With DFT-HSE06, we obtain for a vacancy of O in rutile SnO2 [P42/mnm] (in its lowest form at each charge) (remark: not checked against measurements) a lowest principal value of the elastic dipole (positive if it expands the crystal) (charge +2, Fermi level at the valence band top) of -8.4 eV, a middle principal value of the elastic dipole (positive if it expands the crystal) (charge +2, Fermi level at the valence band top) of 6.5 eV and a highest principal value of the elastic dipole (positive if it expands the crystal) (charge +2, Fermi level at the valence band top) of 10.2 eV.
With DD-r2SCAN, we obtain for N on the Al site in wurtzite AlN (most stable configuration of each charge state) (remark: not checked against measurements) a lowest principal value of the elastic dipole (positive if it expands the crystal) (charge +2, Fermi level at the valence band top) of -21.3 eV, a middle principal value of the elastic dipole (positive if it expands the crystal) (charge +2, Fermi level at the valence band top) of -21.3 eV and a highest principal value of the elastic dipole (positive if it expands the crystal) (charge +2, Fermi level at the valence band top) of -2.4 eV.
Calculations on a pair made of N incorporated on the As sublattice and an interstitial H atom in zinc-blende GaAs [No. 216] (most stable configuration of each charge state) with DFT-HSE06 yield a lowest principal value of the elastic dipole (positive if it expands the crystal) (charge +1, Fermi level at the valence band top) of -7.8 eV, a middle principal value of the elastic dipole (positive if it expands the crystal) (charge +1, Fermi level at the valence band top) of -7.8 eV and a highest principal value of the elastic dipole (positive if it expands the crystal) (charge +1, Fermi level at the valence band top) of 3.6 eV.
Calculations on a pair made of Mg incorporated on the In sublattice and an O-site vacancy in c-In2O3 (most stable configuration of each charge state) with DFT-r2SCAN (remark: not checked against measurements) yield a lowest principal value of the elastic dipole (positive if it expands the crystal) (charge +1, Fermi level at the valence band top) of -4.6 eV, a middle principal value of the elastic dipole (positive if it expands the crystal) (charge +1, Fermi level at the valence band top) of -1.4 eV and a highest principal value of the elastic dipole (positive if it expands the crystal) (charge +1, Fermi level at the valence band top) of -0.2 eV.
With DFT-r2SCAN, we obtain for a vacancy of As next to interstitial H in CuAu-I ordered InGaAs2 [P-4m2] (an ordered alloy, in its lowest form at each charge) (remark: not checked against measurements) a lowest principal value of the elastic dipole (positive if it expands the crystal) (charge 0) of -13.3 eV, a middle principal value of the elastic dipole (positive if it expands the crystal) (charge 0) of -2.6 eV and a highest principal value of the elastic dipole (positive if it expands the crystal) (charge 0) of 4.1 eV.
With DFT-PBEsol, we obtain for an interstitial W atom in hexagonal La2O3 [No. 164] (at the lowest point of the migration energy curve) (remark: not checked against measurements) a lowest principal value of the elastic dipole (positive if it expands the crystal) (charge +2, Fermi level at the valence band top) of 5.7 eV, a middle principal value of the elastic dipole (positive if it expands the crystal) (charge +2, Fermi level at the valence band top) of 7.1 eV and a highest principal value of the elastic dipole (positive if it expands the crystal) (charge +2, Fermi level at the valence band top) of 7.1 eV.
Calculations on a pair made of N incorporated on the C sublattice and a Si-site vacancy in 4H-SiC [No. 186] (most stable configuration of each charge state) with DFT-r2SCAN (remark: not checked against measurements) yield a lowest principal value of the elastic dipole (positive if it expands the crystal) (charge 0) of -4.0 eV, a middle principal value of the elastic dipole (positive if it expands the crystal) (charge 0) of -1.1 eV and a highest principal value of the elastic dipole (positive if it expands the crystal) (charge 0) of 6.8 eV.
Calculations on an interstitial Pt atom in alpha-GaN (most stable configuration of each charge state) with DD-r2SCAN (remark: not checked against measurements) yield a lowest principal value of the elastic dipole (positive if it expands the crystal) (charge +2, Fermi level at the valence band top) of 26.4 eV, a middle principal value of the elastic dipole (positive if it expands the crystal) (charge +2, Fermi level at the valence band top) of 29.4 eV and a highest principal value of the elastic dipole (positive if it expands the crystal) (charge +2, Fermi level at the valence band top) of 32.8 eV.
With DD-r2SCAN, we obtain for W on Hf's site next to a vacancy of Hf in monoclinic HfO2 [P21/c] (in its lowest form at each charge) (remark: the supercell may bias an open shell's anisotropy; not checked against measurements) a lowest principal value of the elastic dipole (positive if it expands the crystal) (charge -3, Fermi level at the valence band top) of -2.6 eV, a middle principal value of the elastic dipole (positive if it expands the crystal) (charge -3, Fermi level at the valence band top) of -1.5 eV and a highest principal value of the elastic dipole (positive if it expands the crystal) (charge -3, Fermi level at the valence band top) of 13.3 eV.
With DFT-r2SCAN, we obtain for a pair made of Mg incorporated on the Hf sublattice and N incorporated on the O sublattice in ZrHfO4 [No. 7] (ordered alloy, lowest-energy configuration for each charge state) (remark: not checked against measurements) a lowest principal value of the elastic dipole (positive if it expands the crystal) (charge +3, Fermi level at the valence band top) of 3.9 eV, a middle principal value of the elastic dipole (positive if it expands the crystal) (charge +3, Fermi level at the valence band top) of 7.2 eV and a highest principal value of the elastic dipole (positive if it expands the crystal) (charge +3, Fermi level at the valence band top) of 16.6 eV.
With DFT-r2SCAN, we obtain for a pair made of Al incorporated on the Si sublattice and an O-site vacancy in α-quartz SiO2 (most stable configuration of each charge state) (remark: not checked against measurements) a lowest principal value of the elastic dipole (positive if it expands the crystal) (charge -1, Fermi level at the valence band top) of -3.1 eV, a middle principal value of the elastic dipole (positive if it expands the crystal) (charge -1, Fermi level at the valence band top) of 1.6 eV and a highest principal value of the elastic dipole (positive if it expands the crystal) (charge -1, Fermi level at the valence band top) of 4.1 eV.
Calculations on N incorporated on the O sublattice in Cu2O [No. 224] (most stable configuration of each charge state) with DFT-HSE06 (remark: the supercell may bias an open shell's anisotropy; not checked against measurements) yield a lowest principal value of the elastic dipole (positive if it expands the crystal) (charge 0) of -2.3 eV, a middle principal value of the elastic dipole (positive if it expands the crystal) (charge 0) of -0.7 eV and a highest principal value of the elastic dipole (positive if it expands the crystal) (charge 0) of -0.6 eV.
With DD-r2SCAN, we obtain for a pair made of substitutional In and an interstitial Cu atom in diamond cubic Si (most stable configuration of each charge state) a lowest principal value of the elastic dipole (positive if it expands the crystal) (charge 0) of 9.7 eV, a middle principal value of the elastic dipole (positive if it expands the crystal) (charge 0) of 10.3 eV and a highest principal value of the elastic dipole (positive if it expands the crystal) (charge 0) of 10.6 eV.
Calculations on a pair made of Ag incorporated on the Ni sublattice and a Ni-site vacancy in MnP-type NiSi (at the lowest point of the migration energy curve) with DFT-r2SCAN (remark: a rival form or path lies close; not checked against measurements) yield a lowest principal value of the elastic dipole (positive if it expands the crystal) of 3.8 eV, a middle principal value of the elastic dipole (positive if it expands the crystal) of 5.2 eV and a highest principal value of the elastic dipole (positive if it expands the crystal) of 5.4 eV.
Calculations on Al incorporated on the Ga sublattice in beta-Ga2O3 [No. 12] (most stable configuration of each charge state) with DD-r2SCAN (remark: not checked against measurements) yield a lowest principal value of the elastic dipole (positive if it expands the crystal) (charge 0) of -4.6 eV, a middle principal value of the elastic dipole (positive if it expands the crystal) (charge 0) of -4.0 eV and a highest principal value of the elastic dipole (positive if it expands the crystal) (charge 0) of -3.4 eV.
Calculations on a pair made of Cu incorporated on the Zn sublattice and an interstitial Li atom in B4 ZnO (most stable configuration of each charge state) with DFT-r2SCAN (remark: not checked against measurements) yield a lowest principal value of the elastic dipole (positive if it expands the crystal) (charge 0) of 6.2 eV, a middle principal value of the elastic dipole (positive if it expands the crystal) (charge 0) of 6.4 eV and a highest principal value of the elastic dipole (positive if it expands the crystal) (charge 0) of 10.1 eV.